Computed values

Rb₂Pd₃Se₄ (Fddd, orthorhombic) by r2SCAN meta-GGA (remark: doubtful: it includes the strain energy of another functional's geometry) -> enthalpy of formation -0.8 eV atom⁻¹
1T-SnSSe, under 2 GPa pressure by HSE06 hybrid DFT -> calculated minimum direct energy gap 1.755 eV